Simulation summary

[r²SCAN+rVV10] La6SnAs2Te3 [C2/m, monoclinic], Mössbauer hyperfine parameters of 119Sn: isomer shift against CaSnO3 or SnO2 (Sn) = 2.00 mm/s, quadrupole splitting (Sn) = -0.14 mm/s, field gradient Vzz (Sn) = 1.68 ×10²¹ V/m², field gradient's asymmetry (Sn) = 0.14
[r2SCAN meta-GGA] LaRh2GaSn [P4/nmm, tetragonal], Mössbauer hyperfine parameters of 119Sn: isomer shift against CaSnO3 or SnO2 (Sn) = 1.68 mm/s, quadrupole splitting (Sn) = 0.40 mm/s, field gradient Vzz (Sn) = -4.78 ×10²¹ V/m², field gradient's asymmetry (Sn) = 0.00
[r2SCAN meta-GGA] Cu2SnS3 [Imm2, orthorhombic], Mössbauer hyperfine parameters of 119Sn: isomer shift against CaSnO3 or SnO2 (Sn) = 1.81 mm/s, quadrupole splitting (Sn) = 0.87 mm/s, field gradient Vzz (Sn) = -10.0 ×10²¹ V/m², field gradient's asymmetry (Sn) = 0.55
[r2SCAN meta-GGA] DySnGe [Cmcm, orthorhombic], Mössbauer hyperfine parameters of 119Sn: isomer shift against CaSnO3 or SnO2 (Sn) = 2.08 mm/s, quadrupole splitting (Sn) = 1.47 mm/s, field gradient Vzz (Sn) = -17.7 ×10²¹ V/m², field gradient's asymmetry (Sn) = 0.14
[r2SCAN meta-GGA] Ir2HfSn [P63/mmc], 119Sn Mössbauer spectrum: isomer shift against CaSnO3 or SnO2 (Sn) = 1.35 mm/s, quadrupole splitting (Sn) = -1.21 mm/s, field gradient Vzz (Sn) = 14.5 ×10²¹ V/m², field gradient's asymmetry (Sn) = 0.00
[r2SCAN meta-GGA] HfIr4Zn2Sn [P4/mmm], 119Sn Mössbauer spectrum: isomer shift against CaSnO3 or SnO2 (Sn) = 1.06 mm/s, quadrupole splitting (Sn) = 0.19 mm/s, field gradient Vzz (Sn) = -2.30 ×10²¹ V/m², field gradient's asymmetry (Sn) = 0.00
[r2SCAN meta-GGA] cubic BaSnO3 [Pm-3m], 119Sn Mössbauer spectrum: isomer shift against CaSnO3 or SnO2 (Sn) = 0.02 mm/s, quadrupole splitting (Sn) = 0.00 mm/s
[r2SCAN meta-GGA] ZnGaSn [F-43m, cubic], Mössbauer hyperfine parameters of 119Sn: isomer shift against CaSnO3 or SnO2 (Sn) = 2.40 mm/s, quadrupole splitting (Sn) = 0.00 mm/s